Calculated properties

Within PBEsol, a sheet of GeSb2S2Te2 (R3m) (1 layer) is found to have a computed smallest direct gap of 0.563 eV.
the CdBiS₂Cl (001) surface (Pnma) (18.8 Å thick) was studied in HSE06@PBE, where its computed electronic band gap equals 1.9 eV.
Within PBEsol, the (010) surface of TiGeSi (C2/c) (12.5 Å film) is found to have a computed electronic band gap of 0.0 eV.
the PbSnSSe (112̄0) surface (P3m1) (4.1 Å thick) was studied in PBEsol, where its CBM depth below vacuum equals 3.5 eV.